Dion–Jacobson layered perovskite rubidium calcium niobate by HSE → ε∞ 3.92, optical index n 1.98, optical birefringence 0.110, electronic zero-frequency reflectivity R(0) 0.108, high-frequency polarizability α∞ 27.1 Å³ per formula unit
tetragonal lanthanum iron arsenide oxide by r²SCAN → 1D u_rms(La) at 0 K 0.033 Å, 1D u_rms(Fe) at 0 K 0.045 Å, 1D u_rms(As) at 0 K 0.042 Å, 1D u_rms(O) at 0 K 0.057 Å
BaN2Ti (P4/nmm, no. 129) by r2SCAN with spin–orbit coupling (remark: The undoped crystal's own electrons and holes change the coefficient by 10 μV/K or more up to 10¹⁸ per cm³ at 900 K, and the second set's often at heavier doping and lower temperature too. Those values hang on the gap, and on giving electrons and holes the same relaxation time. r2SCAN usually makes a gap too narrow. HSE06 gives these bands a gap of 1.74 eV) → thermoelectric power of the undoped crystal at 600 K with density-of-states scattering -823 μV K⁻¹, thermoelectric power of the undoped crystal at 900 K with density-of-states scattering -555 μV K⁻¹
AgK2P (Cmcm, no. 63), evaluated at temperature T = 300 K by r2SCAN+rVV10 → force from third-order IFCs as % of that from second-order IFCs at classical thermal displacements 25, % of heat-carrying phonon scattering from 4ph processes 12, 100 × κC/(κP + κC) 6
AgIn5Se4Te4 (P-42m, no. 111) by r²SCAN (remark: By 300 K the gap moves by over half of itself, which is too much for a theory of second order) → rms displacement of Te along one axis at 0 K 4.3 pm, rms displacement of Te along one axis at 300 K 13.2 pm
AlAs2LiO7 (C2, no. 5) by r²SCAN (remark: without LO-TO splitting) → highest optical phonon frequency at Γ 972 cm⁻¹
HfO4Zn2 (C2/m, no. 12) by r²SCAN → conduction-band Fröhlich electron–phonon coupling constant 1.66, binding energy of the electron polaron 114 meV, electron polaron mass 0.50 m_0, dimensionless Fröhlich hole–phonon coupling constant 3.25, hole polaron binding energy 230 meV, polaronic hole mass 3.0 m_0
AuO3Sb (C2/m, no. 12), free holes by r2SCAN with spin–orbit coupling (remark: The undoped crystal's own electrons and holes change the coefficient by 10 μV/K or more up to 10²⁰ per cm³ at 300 K, up to 10²⁰ at 600 K and up to 10²¹ at 900 K, and the second set's often at heavier doping and lower temperature too. Those values, of which some even have their sign reversed, hang on the overlap, and on giving electrons and holes the same relaxation time. r2SCAN can close a real gap. HSE06 gives these bands a gap of 0.44 eV) → S at carrier concentration 1e+18 cm⁻³ and T = 600 K -25 μV K⁻¹, S at carrier concentration 1e+19 cm⁻³ and T = 600 K -20 μV K⁻¹, S at carrier concentration 1e+20 cm⁻³ and T = 600 K 27 μV K⁻¹, S at carrier concentration 1e+21 cm⁻³ and T = 600 K 70 μV K⁻¹
AgAlHg2S4 (I-42m, no. 121) by r²SCAN (remark: signs depend on the cell's orientation) → SHG tensor component d14 -38.3 pm/V
AuCdSb (F-43m) by HSE06 with spin–orbit coupling → thermoelectric power of the undoped crystal at 300 K with density-of-states scattering 4 μV K⁻¹, thermoelectric power of the undoped crystal at 600 K with density-of-states scattering 6 μV K⁻¹, thermoelectric power of the undoped crystal at 900 K with density-of-states scattering 5 μV K⁻¹
C8H16Au2N8Zn (C2/m, no. 12) by r2SCAN+rVV10 (remark: without LO-TO splitting) → highest optical phonon frequency at Γ 3514 cm⁻¹
MoFe2B4 (Immm) by r²SCAN → pressure coefficient of the highest-frequency mode 3.6 cm-1/GPa, mode Grüneisen parameter γ(ω_max) 1.13, smallest Gruneisen parameter of phonon modes at 50 cm-1 and above 1.13, B0 260 GPa